Calculated properties

| formula | space group | case | functional | remark | a_iso(²⁷Al) [MHz] | b(²⁷Al) = (A_∥ − A_iso)/2 [MHz] |
|---|---|---|---|---|---|---|
| tetragonal zirconium silicate | I41/amd, #141 | point defect Al_Si, charge 0, spin 1/2, about Cs symmetry, nucleus: Al with 4 O at 1.70 to 1.82 Å, part of the defect, 1.82 Å from the atom with the most spin | PBEsol on HSE06 geometries | a lower, rearranged state exists; the isotropic part lacks core polarization | -18.1 | 0.77 |
| wurtzite aluminum nitride | - | nearest-neighbor Mg_Al–Mg_Al pair, charge -1, spin 1/2, about Cs symmetry, nucleus: Al with 4 N at 1.86 to 1.89 Å, 1.86 Å from the atom with the most spin, mean of 2 alike | r2SCAN on HSE06 geometries | the isotropic part lacks core polarization | -24.8 | 0.50 |
| sapphire (aluminum oxide) | - | point defect Nb_Al, charge +1, spin 1/2, about C1 symmetry, nucleus: Al with 6 O at 1.84 to 1.98 Å, 3.29 Å from the atom with the most spin | HSE06 | the isotropic part lacks core polarization | 20.2 | 1.36 |